DFT results

Compound & Space group & Method & Powder d [pm/V] & Largest d with pump and harmonic polarised alike [pm/V] & Miller ratio [pm/V] \\
\hline
Ca$_7$H$_{12}$Cl$_2$ & P$\bar{6}$ & r2SCAN meta-GGA & 0.16 & 0.23 & 0.006 \\
PtSnS & Pca21 & r2SCAN meta-GGA & 45.3 & 108 & 0.011 \\